* Al2 As1 In1 Sb2 (space group Imm2): WC v_L (polycrystal) 4.471 km s⁻¹, transverse elastic wave velocity in the polycrystal 2.483 km s⁻¹, Θ_D (elastic) 267.6 K
* Mg2TiAu3 (space group P4/mmm): hybrid DFT (HSE06) computed bandgap 0.00 eV
* Br6 Cr1 Cs2 In1 (space group Fm-3m), neutral bromine vacancy, 30-site supercell: DFT (LDA) (remark: not the ground state) computed energy of the lowest unoccupied state relative to the highest occupied state 0.050 eV
* Hf1 Zn3 Zr4 (space group P4/mmm), tungsten on the zirconium site (next to 4 Hf, 4 Zn and 4 Zr), 1 of 16 replaced: HISS (remark: doubtful: it relaxed to a cell whose proportions differ from the given one's by over 8%) electronic density of states near the Fermi level (within about 0.4 eV) 0.558 states/eV per atom
* Ba2 Br1 C1 I1 N2 (space group Cm), neutral iodine vacancy, 28-site supercell: hybrid DFT (HSE06) computed max. energy gap near E_F 3.186 eV, computed energy of the lowest unoccupied state relative to the highest occupied state 0.831 eV, total spin magnetic moment of the cell 1 Bohr magnetons, highest spin moment of any atom 0.025 Bohr magnetons
* Al1 La1 (space group Cmcm), tin on the aluminum site (10-fold site), 1 of 16 replaced: hybrid DFT (HSE06) electronic density of states near the Fermi level (within about 0.4 eV) 0.527 states/eV per atom
* kotulskite (palladium monotelluride) (space group P63/mmc), (11-20) surface plane, 8.3 Å thin film: DFT (LDA) electronic density of states near the Fermi level (within about 0.2 eV) 0.528 states/eV per atom
* Fe1 Mn2 Ni2 Pd1 (space group P4mm), (110) surface plane, 3.9 Å thin film: hybrid DFT (HSE06) highest spin moment of any atom 4.369 Bohr magnetons
* Co2 Hf2 In5 Zr2 (space group P2/m), neutral zirconium antisite on the cobalt site, 33-site supercell, all Δμ = 0 relative to the elemental phases: DFT (r2SCAN) formation energy 3.29 eV
* Ag1 As1 O3 (space group C2/m): DFT-PBEsol minimum distance between any two atoms 1.845 Å
* HfTiAl4 (space group F-43m), neutral Ti-on-Hf antisite, 48-atom cell, from the pure elements: OFR2 (remark: doubtful: it includes the strain energy of another functional's geometry) formation energy 0.40 eV
* Co1 Fe3 Mn1 Ni1 (space group P4mm), (110) surface plane, 3.5 Å thin film: HSEsol computed bandgap 0.00 eV
* Ga3 In1 La4 (space group R-3m): hybrid DFT (HSE06) electronic density of states near the Fermi level (within about 0.2 eV) 0.353 states/eV per atom
* Ca4In2O (space group I41/amd), Sr substituting for Ca (13-fold site), 1 in 16: r2SCAN+rVV10 (remark: doubtful: it includes the strain energy of another functional's geometry) substitution energy E_sub 0.35 eV
* Au1 Ba1 (space group Pnma), copper on the gold site, 1 of 16 replaced: hybrid DFT (HSE06) substitution energy E_sub 1.29 eV
* CaLaIr (space group Pnma), Hf substituting for Ca, 1 in 8: DFT (r2SCAN) electronic density of states near the Fermi level (within about 0.4 eV) 0.649 states/eV per atom
* Ge1 O8 Si1 Sn2 (space group Imm2), neutral oxygen vacancy (site 1 of 4), 36-site supercell, all Δμ = 0 relative to the elemental phases: hybrid DFT (HSE06) formation energy 4.05 eV
* Ag3 Sr7 (space group P63mc), lithium on the silver site, 16.7% Li-doped: OFR2 electronic density of states near the Fermi level (within about 0.4 eV) 0.958 states/eV per atom
* Lu1 O3 Y1 (space group Cm), nitrogen on the oxygen site (site 7 of 9), 1 of 18 replaced: DFT (r2SCAN) total spin magnetic moment of the cell 1 Bohr magnetons, highest spin moment of any atom 0.670 Bohr magnetons
* Al6 Co2 Ni3 Ru1 (space group I4mm), neutral aluminum vacancy (site 3 of 3), 24-site supercell, all Δμ = 0 relative to the elemental phases: rMS-RPBEl (remark: doubtful: it includes the strain energy of another functional's geometry) formation energy 3.33 eV
* C1 Ge1 Si2 (space group Fmm2), (100) surface plane, 12.2 Å thin film: BEEF-vdW (remark: doubtful: it includes the strain energy of another functional's geometry) specific surface energy 1.00 J m⁻²
* C2 Ni1 Pu1 (space group Amm2): DFT-PBEsol lattice parameter a 3.582 Å, b-axis length 4.501 Å, cell parameter along the c axis 5.931 Å
* Ga2 In6 Sr1 (space group P4/mmm), thallium on the gallium site, 1 of 8 replaced: DFT (r2SCAN) electronic density of states near the Fermi level (within about 0.4 eV) 0.405 states/eV per atom
* La4 Se5 Sr1 (space group I4/mmm), (110) surface plane, 12.1 Å thin film: HSEsol vacuum work function 2.38 eV
* Ti3Ir2NiInAl2 (space group Amm2), neutral Al vacancy, 27-atom cell: DFT (r2SCAN) electronic density of states near the Fermi level (within about 0.4 eV) 0.491 states/eV per atom
* Ni2 Y3 Zn1 (space group P4/mmm), (101) surface plane, 12.9 Å thin film: DFT-PBEsol vacuum work function 3.55 eV
* Ra2PdO3 (space group Immm), (010) surface, 8.2 Å film: DFT (LDA) electronic density of states near the Fermi level (within about 0.2 eV) 0.427 states/eV per atom
* rutile stannic oxide (space group P42/mnm): hybrid DFT (HSE06) electron band mass 0.23 m_0 [lab value: electron mass 0.3 m_e (density-of-states)]
* InNbO4 (space group P2/c): PBEsol+DMFT largest persistent d-electron local moment in the paramagnet 0.067 Bohr magnetons, largest instantaneous d-shell magnetic moment 1.355 Bohr magnetons
* Ag3 Mg3 Pd2 (space group P-62m), (10-10) surface plane, 12.6 Å thin film: hybrid DFT (HSE06) computed bandgap 0.00 eV
* Ga3 Nb4 Ta1 (space group I4/mcm): PET-OMAD-S (machine-learned potential) bulk modulus K 163 GPa
* iron(III) tantalate (space group C2/m): LAK highest spin moment of any atom 4.184 Bohr magnetons [lab value: FeTaO4 (P42/mnm): ordered moment 2.96 μB (for Fe, 77 K)]